Computed values

## La₂BiH₂I in #164
r2SCAN shifted to the HSE06 gap + SOC results
ordinary refractive index at 589 nm: 3.16
refractive index along the c axis at 589 nm: 3.58